Calculated properties

PBEsol ΔSCF on r2SCAN+rVV10 geometries predicts that a C atom (bonded to 3 H and C; one of 6 alike) of intact adsorbed Al(NEt2)3 on (101)-oriented α-cristobalite SiO2 with a single-silanol surface concentration of 4.9 × 10¹⁴ cm⁻² (coverage 0.61 per nm²) (remark: its lab check passed, but had no case like this; at best metastable, as a reacted form is lower) has a core-level C 1s binding energy (from the vacuum level of the adsorbate-free surface, calibrated to one measured line) of 289.92 eV.
rev-vdW-DF2 gives NO adsorbed on Mo(110) precovered with 2.9 (CH3)3CN per nm² (1.75 nm² cell) a net Bader charge on the adsorbate of -1.44 e, a work function change on adsorption of 0.07 eV and a highest harmonic wavenumber of the adsorbate of 663 cm-1.
PBEsol ΔSCF on HSE06 geometries gives a Ge atom (bonded to 3 Si at 2.40 to 2.66 Å and 1 Ge at 2.45 Å; 2.1 Å from the defect's centre; 6.6 Å into the Si0.5Ge0.5 from the interface) at a Ge vacancy (charge -2; 7.8 Å into the Si0.5Ge0.5 from the interface) in a stack of fully strained Si0.5Ge0.5 on Si(001) (remark: atoms' shifts narrowly missed their lab check; one small model of the interface) a core-level Ge 2p binding-energy shift (relative to the mean line inside the Si0.5Ge0.5 without the defect) of -0.76 eV, an initial-state part of the Ge 2p shift (relative to the mean line inside the Si0.5Ge0.5 without the defect) of -0.67 eV and a final-state (screening) part of the Ge 2p shift (relative to the mean line inside the Si0.5Ge0.5 without the defect) of -0.09 eV.
LAK on r2SCAN geometries gives a Ga atom (bonded to 5 O; 2.37 Å from the defect) at interstitial H (charge -1; as a hydroxyl; nearest metals Ga at 2.4 Å, Zn at 2.5 Å, Ga at 2.8 Å, In at 2.8 Å and Zn at 3.0 Å) in amorphous InGaZnO_x (In/Ga/Zn molar ratio 1/4/1) (remark: such values missed their lab check; a learned potential made the glass; metals trap two of the electrons, and in HSE06 such forms are almost never as stable as charge +1) a quadrupole coupling C_Q of ⁷¹Ga of 15.5 MHz.
r2SCAN ΔSCF on r2SCAN+rVV10 geometries predicts that a surface O atom (bonded to H and Zn, and to Si of the adsorbate; donating an H bond to O; 0.5 Å above the adsorbate-free surface's top heavy atom) beside intact adsorbed SiMe2(NMe2)2 on hydroxylated wurtzite ZnO(0001), with 5.6 bridging OH per nm² (coverage 0.92 per nm²) (remark: its lab check passed, but had no case like this; the slab has an unscreened polarization field; the slab's own field lowers the top's lines by roughly 0.2 eV against the substrate's; a bond of the surface opens) has a core-level O 1s binding energy (from the vacuum level of the adsorbate-free surface, calibrated to one measured line) of 534.53 eV, a core-level O 1s binding-energy shift (relative to the substrate's own line) of 1.26 eV and an initial-state part of the O 1s shift (relative to the substrate's own line) of 0.10 eV.
r2SCAN + one-dimensional multiphonon theory with HSE06 coupling gives the V_N–P_Si complex in β-Si3N4 (on the N site with 3 Si neighbours at a mean 1.74 Å, net spin 0 μB at charge +2 and 1 μB at charge +1) (remark: one charge is never the lowest (negative U); one vibration describes it poorly; such values missed their lab check badly, and real capture can be far faster) a direct multiphonon capture cross-section at 300 K (hole capture at charge +1) of 1.9e-19 cm².
binary-encounter-Bethe (BEB) theory on G0W0 levels//ωB97X-D3(BJ) gives gaseous Ta(NtBu)(NMe2)2 (name: (tert-butylimido)bis(dimethylamido)tantalum) (remark: not checked against measurements) a total electron-impact ionization cross section at 50 eV of 36.5 Å², a total electron-impact ionization cross section at 70 eV of 38.2 Å², a total electron-impact ionization cross section at 100 eV of 36.8 Å², a total electron-impact ionization cross section at 200 eV of 28.9 Å², a total electron-impact ionization cross section at 500 eV of 16.8 Å² and a total electron-impact ionization cross section at 1000 eV of 10.1 Å².
optB88-vdW//rev-vdW-DF2 predicts that the HCHO* → HCO* + H* step on an Rh(111) slab with 2.5 Me-amd per nm² already adsorbed (1.57 nm² cell, Me-amd: N,N'-dimethylacetamidinate) (remark: not checked against measurements) has a reaction energy (each species adsorbed separately) of -0.46 eV.